Formula  System  Functional  Remark  Shortest Mo-Mo bond distance [Å]  Longest Mo-Mo bond distance [Å]  Mo(surface)-Cl(adsorbate) bond distance [Å]
bare (110)-oriented molybdenum surface  surface Mo atom (bonded to 10 Mo, and to Cl of the adsorbate; level with the adsorbate-free surface's top heavy atom; one of 8 alike) beside reacted MoOCl4 (split into ClMoO (on Mo) and 3 × Cl (on Mo)), surface concentration Γ = 0.89 nm⁻²  r2SCAN+rVV10  other products may be lower  2.63  3.20  2.51